Crystal; Space group; Method; Result
Co2Mn3CrGe2; P-4m2; r²SCAN; E_form -0.09 eV/atom
ScF3; Fd-3m; r²SCAN; "G-modulus 32 GPa; Young's modulus E 79 GPa"